Computed values

the aqueous cleavage of the Si-N bond of Si(SiH3)(NH2)2-NHSiH3 (a cluster model of silicon-rich nitride) by water (helped by H3PO4) (3 further explicit waters, etchant at 1 mol/L, associative path) was studied in ωB97M-V/C-PCM//B3LYP-D4 (remark: this method missed its lab check), where its relative Gibbs energy of intermediate 3 (adduct, 25 °C, separated reactants = 0) equals 1.4 kJ mol⁻¹, its ΔG for forming the fourth intermediate, an adduct, from the isolated reactants at 25 °C equals -13.1 kJ mol⁻¹, its ΔG(TS5, Si-N breaking) at 25 °C relative to separated reactants equals -18.9 kJ mol⁻¹ and its Gibbs free energy change from the separated reactants to the product complex at 25 °C equals -70.8 kJ mol⁻¹.
the wet-etch step in which HF and H3O⁺ in water jointly break the Si-O bond of the SiO2 cluster model Si(OH)3-OSi(OH)3 (3 further explicit waters, etchant at 1 mol/L, its parts already together, associative path) was studied in DLPNO-CCSD(T)/CBS//B3LYP-D4 plus ωB97M-V/SMD solvation (remark: this method missed its lab check), where its relative Gibbs energy of intermediate 3 (adduct, 25 °C, separated reactants = 0) equals 38.0 kJ mol⁻¹ and its Gibbs free energy change from the separated reactants to the product complex at 25 °C equals 7.6 kJ mol⁻¹.
the cleavage of the Sn–O bond by aqueous HF2⁻ in the Sn(OH)3-OSn(OH)3 cluster model of SnO2 (1 further explicit water, etchant at 1 mol/L, a path on which the metal first binds the new group) was studied in LC-ωPBE-D3(BJ)/SMD//B3LYP-D4 (remark: this method missed its lab check; includes the metal's uptake of water; the metal may hold too few waters; with so few waters the separated reactants lie too high, so the etchant seems too reactive; forms with a further bridge, which can be much lower, were left out), where its Gibbs free energy of the third intermediate (bond intact, new non-water ligand on the metal) relative to the separated reactants at 25 °C equals -112.1 kJ mol⁻¹, its ΔG_TS4 relative to the sum of the isolated reactants (Sn-O scission, T = 25 °C) equals -66.8 kJ mol⁻¹ and its Gibbs free energy change from the separated reactants to the product complex at 25 °C equals -70.1 kJ mol⁻¹.
the aqueous cleavage of the Si-O bond of Si(OH)F2-OSiH3 (a cluster model of SiO2) by NH3 (3 further explicit waters, etchant at 1 mol/L, associative path) was studied in DLPNO-CCSD(T)/CBS//B3LYP-D4 plus ωB97M-V/SMD solvation (remark: this method missed its lab check), where its relative Gibbs energy of intermediate 3 (adduct, 25 °C, separated reactants = 0) equals 58.7 kJ mol⁻¹, its ΔG_TS4 relative to the sum of the isolated reactants (Si-O scission, T = 25 °C) equals 57.2 kJ mol⁻¹ and its Gibbs free energy change from the separated reactants to the product complex at 25 °C equals 25.9 kJ mol⁻¹.
the aqueous cleavage of the Si-N bond of Si(NH2)3-NH2 (a cluster model of silicon nitride) by HF with H3O⁺ (3 further explicit waters, etchant at 1 mol/L, its parts already together, associative path) was studied in r²SCAN-D4/SMD//B3LYP-D4 (remark: this method missed its lab check), where its relative Gibbs energy of intermediate 3 (adduct, 25 °C, separated reactants = 0) equals -123.3 kJ mol⁻¹, its ΔG for forming the fourth intermediate, an adduct, from the isolated reactants at 25 °C equals -117.1 kJ mol⁻¹, its relative Gibbs energy of TS4 (Si-F bond forming, 25 °C, separated reactants = 0) equals -89.5 kJ mol⁻¹, its free energy of intermediate 5 (adduct) at 25 °C with respect to the separated reactants equals -162.9 kJ mol⁻¹, its free energy of the sixth intermediate, an adduct, with respect to the isolated reactants at 25 °C equals -164.5 kJ mol⁻¹ and its ΔG(TS5, Si-N breaking) at 25 °C relative to separated reactants equals -136.4 kJ mol⁻¹.
Si–Si bond scission by HF2⁻ in water for the silicon model cluster SiH2(OH)–SiF3 (3 further explicit waters, etchant at 1 mol/L, associative path) was studied in r²SCAN-D4/SMD//B3LYP-D4 (remark: this method missed its lab check), where its relative free energy ΔG of the bond-cleaved intermediate Int3 bearing a new group on the centre at 25 °C (separated reactants taken as zero) equals 8.3 kJ mol⁻¹ and its Gibbs free energy change from the separated reactants to the product complex at 25 °C equals -113.4 kJ mol⁻¹.
Within ωB97M-V/SMD//B3LYP-D4, the aqueous cleavage of the Si-N bond of Si(NHSiH3)3-NH2 (a cluster model of silicon nitride) by HO2⁻ (keeping its O-O bond) (3 further explicit waters, etchant at 1 mol/L, associative path) (remark: this method missed its lab check) is found to have a relative Gibbs energy of intermediate 3 (adduct, 25 °C, separated reactants = 0) of 27.0 kJ mol⁻¹, a ΔG_TS4 relative to the sum of the isolated reactants (Si-N scission, T = 25 °C) of 32.8 kJ mol⁻¹ and a Gibbs free energy change from the separated reactants to the product complex at 25 °C of -24.2 kJ mol⁻¹.
the aqueous cleavage of the Si-O bond of Si-OH at a corner of the cage Si4O6, whose other corners bear H (a cluster model of SiO2) by HF (3 further explicit waters, etchant at 1 mol/L, associative path) was studied in LC-ωPBE-D3(BJ)/SMD//B3LYP-D4 (remark: this method missed its lab check), where its relative Gibbs energy of intermediate 3 (adduct, 25 °C, separated reactants = 0) equals 16.3 kJ mol⁻¹ and its relative Gibbs free energy of transition state 4 at 25 °C (Si–O bond cleavage and H transfer, separated reactants = 0) equals 34.3 kJ mol⁻¹.
the Si-N hydrolysis reaction, assisted by H2PO4⁻, in aqueous etching of silicon nitride (modeled as a SiF3-NHSiH3 cluster) (3 further explicit waters, etchant at 1 mol/L, associative path) was studied in ωB97M-V/C-PCM//B3LYP-D4 (remark: this method missed its lab check), where its relative Gibbs energy of intermediate 3 (adduct, 25 °C, separated reactants = 0) equals -27.7 kJ mol⁻¹, its ΔG for forming the fourth intermediate, an adduct, from the isolated reactants at 25 °C equals -42.7 kJ mol⁻¹, its ΔG(TS5, Si-O breaking) at 25 °C relative to separated reactants equals 4.5 kJ mol⁻¹, its free energy of intermediate 5 (adduct) at 25 °C with respect to the separated reactants equals -16.1 kJ mol⁻¹, its Gibbs energy of the sixth transition state relative to the separated reactants (Si-O forms, 25 °C) equals -0.5 kJ/mol and its free energy of the sixth intermediate, an adduct, with respect to the isolated reactants at 25 °C equals -23.8 kJ mol⁻¹.
Within ωB97M-V/SMD//B3LYP-D4, the aqueous cleavage of the Ge-N bond of Ge(OH)3-NHGeH3 (a cluster model of germanium oxynitride) by OH⁻ (3 further explicit waters, etchant at 1 mol/L, associative path) (remark: this method missed its lab check) is found to have a relative Gibbs energy of intermediate 3 (adduct, 25 °C, separated reactants = 0) of 6.0 kJ mol⁻¹, a ΔG_TS4 relative to the sum of the isolated reactants (Ge-N scission, T = 25 °C) of 11.2 kJ mol⁻¹ and a Gibbs free energy change from the separated reactants to the product complex at 25 °C of -14.5 kJ mol⁻¹.
Within ωB97M-V/C-PCM//B3LYP-D4, the aqueous reaction of HF with Si(NH2)F2–N(SiH3)2 (a molecular model of silicon nitride) to cleave the Si–N linkage (3 further explicit waters, etchant at 1 mol/L, associative path) (remark: this method missed its lab check) is found to have a relative Gibbs energy of intermediate 3 (adduct, 25 °C, separated reactants = 0) of -59.9 kJ mol⁻¹, a ΔG_TS4 relative to the sum of the isolated reactants (Si-N scission, T = 25 °C) of -39.3 kJ mol⁻¹ and a Gibbs free energy change from the separated reactants to the product complex at 25 °C of -68.5 kJ mol⁻¹.
Within ωB97M-V/C-PCM//B3LYP-D4, OH⁻-mediated Si–O bond scission in [SiF3–OB(OH)3]⁻ (borosilicate glass cluster model) in water (3 further explicit waters, etchant at 1 mol/L, associative path) (remark: this method missed its lab check; continuum solvation is poor at so high a charge) is found to have a relative Gibbs energy of intermediate 3 (adduct, 25 °C, separated reactants = 0) of -26.1 kJ mol⁻¹, a ΔG_TS4 relative to the sum of the isolated reactants (Si-O scission, T = 25 °C) of -6.5 kJ mol⁻¹ and a Gibbs free energy change from the separated reactants to the product complex at 25 °C of -49.4 kJ mol⁻¹.
Si–O bond cleavage in the silicon oxynitride cluster model Si(OSiH3)2(NH2)-OSiH3 by HF in aqueous solution (3 further explicit waters, etchant at 1 mol/L, associative path) was studied in r²SCAN-D4/SMD//B3LYP-D4 (remark: this method missed its lab check), where its relative Gibbs energy of intermediate 3 (adduct, 25 °C, separated reactants = 0) equals 2.2 kJ mol⁻¹, its ΔG for forming the fourth intermediate, an adduct, from the isolated reactants at 25 °C equals 2.6 kJ mol⁻¹ and its Gibbs free energy change from the separated reactants to the product complex at 25 °C equals -28.8 kJ mol⁻¹.
the aqueous reaction of H3PO4 with SiF3–NHSiH3 (a molecular model of silicon nitride) to cleave the Si–N linkage (3 further explicit waters, etchant at 1 mol/L, associative path) was studied in ωB97M-V/C-PCM//B3LYP-D4 (remark: this method missed its lab check), where its relative Gibbs energy of intermediate 3 (adduct, 25 °C, separated reactants = 0) equals -32.8 kJ mol⁻¹, its Gibbs energy of the fourth transition state relative to the separated reactants (Si-N breaks and 3 H transfers, 25 °C) equals 11.2 kJ/mol and its Gibbs free energy change from the separated reactants to the product complex at 25 °C equals -47.6 kJ mol⁻¹.
the aqueous reaction of HF with Si(NH2)2F–NHSiH3 (a molecular model of silicon nitride) to cleave the Si–N linkage (4 further explicit waters, etchant at 1 mol/L, associative path) was studied in PBE0-D3(BJ)/SMD//B3LYP-D4 (remark: this method missed its lab check), where its relative Gibbs energy of intermediate 3 (adduct, 25 °C, separated reactants = 0) equals -69.9 kJ mol⁻¹, its ΔG for forming the fourth intermediate, an adduct, from the isolated reactants at 25 °C equals -35.5 kJ mol⁻¹, its free energy of intermediate 5 (adduct) at 25 °C with respect to the separated reactants equals -39.0 kJ mol⁻¹, its G(TS6, Si-N breaking) − G(separated reactants) at 25 °C equals -28.4 kJ mol⁻¹ and its Gibbs free energy change from the separated reactants to the product complex at 25 °C equals -70.3 kJ mol⁻¹.
the Si(OSiH3)2(NH2)-NHSiH3 + F⁻ reaction in water (Si–N cleavage, silicon oxynitride cluster model) (3 further explicit waters, etchant at 1 mol/L, associative path) was studied in r²SCAN-D4/SMD//B3LYP-D4 (remark: this method missed its lab check), where its relative Gibbs energy of intermediate 3 (adduct, 25 °C, separated reactants = 0) equals 20.6 kJ mol⁻¹, its ΔG for forming the fourth intermediate, an adduct, from the isolated reactants at 25 °C equals 38.7 kJ mol⁻¹, its free energy of intermediate 5 (adduct) at 25 °C with respect to the separated reactants equals 45.1 kJ mol⁻¹, its G(TS6, Si-N breaking) − G(separated reactants) at 25 °C equals 46.7 kJ mol⁻¹ and its Gibbs free energy change from the separated reactants to the product complex at 25 °C equals -4.3 kJ mol⁻¹.
Within LC-ωPBE-D3(BJ)/SMD//B3LYP-D4, the Si-N cleavage reaction in silicon nitride wet etching by aqueous HF2⁻ (model cluster Si(NH2)2F-NHSiH3) (2 further explicit waters, etchant at 1 mol/L, associative path) (remark: this method missed its lab check) is found to have a relative Gibbs energy of intermediate 3 (adduct, 25 °C, separated reactants = 0) of -11.0 kJ mol⁻¹, a ΔG for forming the fourth intermediate, an adduct, from the isolated reactants at 25 °C of 15.5 kJ mol⁻¹, a relative Gibbs energy of TS5 (H transfer, 25 °C, separated reactants = 0) of 23.5 kJ mol⁻¹, a free energy of intermediate 5 (adduct) at 25 °C with respect to the separated reactants of 23.3 kJ mol⁻¹, a G(TS6, Si-N breaking) − G(separated reactants) at 25 °C of 27.9 kJ mol⁻¹ and a Gibbs free energy change from the separated reactants to the product complex at 25 °C of -43.5 kJ mol⁻¹.
Within PBE0-D3(BJ)/SMD//B3LYP-D4, the wet-etch step in which HF and H3O⁺ in water jointly break the Si-N bond of the SiCN cluster model Si(NH2)3-NHSi(CH3)3 (3 further explicit waters, etchant at 1 mol/L, its parts already together, associative path) (remark: this method missed its lab check) is found to have a relative Gibbs energy of intermediate 3 (adduct, 25 °C, separated reactants = 0) of -151.6 kJ mol⁻¹, a free energy of the H-transfer transition state TS4 relative to the isolated reactants at 25 °C of -131.4 kJ mol⁻¹, a ΔG for forming the fourth intermediate, an adduct, from the isolated reactants at 25 °C of -127.4 kJ mol⁻¹, a relative Gibbs energy of TS5 (H transfer, 25 °C, separated reactants = 0) of -118.2 kJ mol⁻¹, a free energy of intermediate 5 (adduct) at 25 °C with respect to the separated reactants of -139.1 kJ mol⁻¹ and a G(TS6, Si-N breaking) − G(separated reactants) at 25 °C of -104.4 kJ mol⁻¹.
the Si-N hydrolysis reaction, assisted by H2PO4⁻, in aqueous etching of silicon nitride (modeled as a Si(NHSiH3)2F-NHSiH3 cluster) (3 further explicit waters, etchant at 1 mol/L, associative path) was studied in LC-ωPBE-D3(BJ)/SMD//B3LYP-D4 (remark: this method missed its lab check), where its relative Gibbs energy of intermediate 3 (adduct, 25 °C, separated reactants = 0) equals 2.9 kJ mol⁻¹, its ΔG for forming the fourth intermediate, an adduct, from the isolated reactants at 25 °C equals 7.5 kJ mol⁻¹, its ΔG_TS4 relative to the sum of the isolated reactants (Si-N scission, T = 25 °C) equals 18.8 kJ mol⁻¹ and its Gibbs free energy change from the separated reactants to the product complex at 25 °C equals 3.4 kJ mol⁻¹.
Within PBE0-D3(BJ)/SMD//B3LYP-D4, the aqueous cleavage of the Si-N bond of Si(CH3)(NH2)2-NHSiH3 (a cluster model of SiCN) by HF (3 further explicit waters, etchant at 1 mol/L, associative path) (remark: this method missed its lab check) is found to have a relative Gibbs energy of intermediate 3 (adduct, 25 °C, separated reactants = 0) of -47.2 kJ mol⁻¹, a relative Gibbs energy of TS4 (Si-F bond forming, 25 °C, separated reactants = 0) of -3.3 kJ mol⁻¹, a ΔG for forming the fourth intermediate, an adduct, from the isolated reactants at 25 °C of -34.0 kJ mol⁻¹, a free energy of intermediate 5 (adduct) at 25 °C with respect to the separated reactants of 3.3 kJ mol⁻¹, a Gibbs energy of the sixth transition state relative to the separated reactants (H transfer, 25 °C) of 3.3 kJ/mol and a free energy of the sixth intermediate, an adduct, with respect to the isolated reactants at 25 °C of -3.0 kJ mol⁻¹.
Within LC-ωPBE-D3(BJ)/SMD//B3LYP-D4, the cleavage of the Zr–O bond by H3PO4 in water for the Zr(OH)3-OZr(OH)3 cluster model of ZrO2 (3 further explicit waters, etchant at 1 mol/L, a path on which the metal first binds the new group) (remark: this method missed its lab check; includes the metal's uptake of water; the metal may hold too few waters; forms with a further bridge, which can be much lower, were left out) is found to have a Gibbs free energy of the third intermediate (bond intact, new non-water ligand on the metal) relative to the separated reactants at 25 °C of -104.3 kJ mol⁻¹, a Gibbs energy of the fourth intermediate relative to the separated reactants (with the bond whole and a new group other than water on the metal, 25 °C) of -123.6 kJ/mol, a ΔG(TS5, Zr-O breaking) at 25 °C relative to separated reactants of -55.0 kJ mol⁻¹ and a Gibbs free energy change from the separated reactants to the product complex at 25 °C of -92.3 kJ mol⁻¹.
the aqueous reaction of H3PO4 with Si(NH2)2F–NHSiH3 (a molecular model of silicon nitride) to cleave the Si–N linkage (3 further explicit waters, etchant at 1 mol/L, associative path) was studied in r²SCAN-D4/SMD//B3LYP-D4 (remark: this method missed its lab check), where its relative Gibbs energy of intermediate 3 (adduct, 25 °C, separated reactants = 0) equals -58.1 kJ mol⁻¹, its ΔG‡ of TS4 measured from the separated reactants at 25 °C (step with 3 H transfers) equals -63.8 kJ mol⁻¹, its ΔG for forming the fourth intermediate, an adduct, from the isolated reactants at 25 °C equals -99.2 kJ mol⁻¹, its ΔG(TS5, Si-N breaking) at 25 °C relative to separated reactants equals -75.8 kJ mol⁻¹ and its Gibbs free energy change from the separated reactants to the product complex at 25 °C equals -101.5 kJ mol⁻¹.
the aqueous cleavage of the Si-N bond of Si(NHSiH3)2F-NHSiH3 (a cluster model of silicon nitride) by acid hydrolysis with H3O⁺ (3 further explicit waters, etchant at 1 mol/L, associative path) was studied in PBE0-D3(BJ)/SMD//B3LYP-D4 (remark: this method missed its lab check), where its relative Gibbs energy of intermediate 3 (adduct, 25 °C, separated reactants = 0) equals 9.9 kJ mol⁻¹, its ΔG_TS4 relative to the sum of the isolated reactants (Si-N scission, T = 25 °C) equals 24.2 kJ mol⁻¹ and its Gibbs free energy change from the separated reactants to the product complex at 25 °C equals -28.8 kJ mol⁻¹.
Within LC-ωPBE-D3(BJ)/SMD//B3LYP-D4, the silicon nitride wet-etch step in which H2O cleaves the Si-N bond of the model cluster Si(NH2)2F-NHSiH3 in aqueous solution (3 further explicit waters, in pure water, associative path) (remark: this method missed its lab check) is found to have a relative Gibbs energy of intermediate 3 (adduct, 25 °C, separated reactants = 0) of 21.9 kJ mol⁻¹, a ΔG for forming the fourth intermediate, an adduct, from the isolated reactants at 25 °C of 1.7 kJ mol⁻¹ and a Gibbs free energy change from the separated reactants to the product complex at 25 °C of -59.7 kJ mol⁻¹.